Simulation summary

| Crystal | Symmetry | System | Method | Transition level above valence band (+1/0) [eV] | Transition level below conduction band (+1/0) [eV] |
|---|---|---|---|---|---|
| La3Cu3Sb4 | I-43d | Zr replacing La (Zr_La) | DD-RSH-CAM | 0.32 | 0.00 |